DFT results

the gas-phase ion-pair formation e⁻ + NiCl2(NH3) → NiCl(NH3)⁺ + Cl⁻ + e⁻ by ωB97M-V//ωB97X-D3(BJ) (remark: not checked against measurements; an electronic state is unsure) -> thermochemical threshold at 0 K 7.53 eV
dissociative electron ionisation of an isolated AlCl2(AsH3) molecule giving neutral AlCl(AsH3), Cl⁺ and 2 outgoing electrons by B2GP-PLYP-D3(BJ)//ωB97X-D3(BJ) (remark: not checked against measurements) -> thermochemical threshold at 0 K 16.20 eV